According to r2SCAN with HSE06 band edges, a Co_{Al} center in zinc-blende AlAs in F-43m, cubic (remark: this method missed its lab check on levels) has a zero-phonon line energy E_ZPL for capture of an electron by the defect with charge 0 of 1.46 eV, a structural relaxation energy after a defect of charge 0 captures an electron of 0.17 eV, an average phonon energy for electron capture in charge state 0 of 38 meV, a lower limit of the Huang-Rhys parameter for electron capture at q = 0 of 4.5, a classical barrier for nonradiative electron capture in the 0 charge state of 2.42 eV and a luminescence band width at room temperature for capture of an electron by the defect with charge 0 of 0.24 eV.

At the r2SCAN with HSE06 band edges + a polaron self-interaction correction level, a Cl_{O} center in monoclinic ZrO2 in P21/c, monoclinic (Wyckoff position 4e, coordinated by 3 Zr and 1 O at an average distance of 2.21 Å) (remark: this method missed its lab check on levels) shows a zero-phonon energy for hole capture at a centre of charge 0 of 4.81 eV, a lattice reorganization energy λ (h⁺ capture, initial q = 0) of 0.73 eV, a mean phonon energy Eph for capture of a hole by the 0 charge state of 67 meV, a lower bound on the Huang–Rhys factor S for hole capture in charge state 0 of 10.9, a ΔEb (classical, nonradiative hole capture, q = 0) of 5.72 eV and a full width at half maximum of the emission band at room temperature for hole capture at charge 0 of 0.56 eV.